Computed values

With PBE+D3(BJ), we obtain for a neutral Bi vacancy in Bi2Te2Se (R-3m) (35-atom cell) an average outward relaxation of the first-neighbor shell around the defect of 0.012 Å and a greatest distance moved by any host atom of 0.120 Å.
Calculations on a neutral As vacancy in In3GaP3As (R3m) (32-atom cell) with PBEsol yield an average outward relaxation of the first-neighbor shell around the defect of -0.218 Å and a greatest distance moved by any host atom of 0.304 Å.